Computed values

- Pr2NdSi2 (space group P4/mbm, No. 127), (211) surface: r2SCAN work function Φ 3.1 eV